First-principles data

Compound	Symmetry	Case	Method	Remark	Result	measured
Cu7GeSi	P3m1	-	PBEsol	-	theoretical energy gap 0.0 eV	-
CsPbBrCl$_2$	P4/mmm	-2% biaxial strain in the (100) plane	r2SCAN	-	mean atomic volume 37 Å^3/atom	-
WReSe$_4$	P$\bar{6}$m2	-	optB88-vdW	-	N(E) within ~0.2 eV of E$_F$ 0.633 states/eV per atom	-
NaZnHCl2	Pmmm	-	HSE06@PBE	-	theoretical energy gap 3.6 eV	-
MgCd$_2$ZnS$_4$	P3m1	-	SevenNet-l3i5 (machine-learned potential)	-	c$_{44}$ 15.33 GPa; Poisson's ratio from the Hill-averaged bulk and shear moduli 0.356; longitudinal sound velocity v$_l$ (polycrystalline) 4.551 km s⁻¹; shear sound speed (polycrystalline) 2.153 km s⁻¹; Debye temperature Θ$_D$ from the average sound velocity 250.4 K	-
NiCu$_2$Be	P4/mmm	on the lattice of NiCu2Zn	PW91	-	total magnetic moment per atom 0.0 μB per atom	-
Pb2ZrRuO6	I4mm	-	PBE	doubtful: it includes the strain energy of another functional's geometry	formation energy from the elements -1.7 eV atom⁻¹	-
Ni2Cl3Br	C2/m	+2% biaxial strain in the (001) plane	rev-vdW-DF2	-	mean atomic volume 21 Å^3/atom	-
B$_2$NP	R3m	-	PBEsol	-	mean atomic volume 9 Å^3/atom	-
w-BN	P6$_3$mc	-1% biaxial strain in the (10-10) plane	AM05	-	theoretical energy gap 4.9 eV	unstrained BN (hexagonal, P63/mmc): band gap 6.4 eV (approximate)
Hf$_3$TiS$_8$	I$\bar{4}$2m	-	PBEsol	-	mean atomic volume 19 Å^3/atom	-
NaLiTa$_2$O$_6$	Pmm2	-	LDA	doubtful	reciprocal of the direction-averaged inverse hole effective mass 1.691 m_e	-